DFT results

Formula	Symmetry	System	Theory	Remark	Result
BiSbSe₃	R3m	at 8 GPa	WC	-	DOS near EF (about ±0.2 eV) 0.226 states/eV per atom
alpha-pearl ash	P6₃/mmc	-3% uniaxial strain along [0001]	GGA-PBE	without LO-TO splitting	highest-frequency Γ mode without LO–TO splitting 1375 cm⁻¹
WSSe	-	2D slab, -1.5% biaxial strain in its plane	PBE0@PBE	doubtful	CBM depth below vacuum 2.6 eV
TiSnS₄	Cmmm	on the lattice of HfSnS4	GGA-PBE	doubtful	DOS near EF (about ±0.2 eV) 0.203 states/eV per atom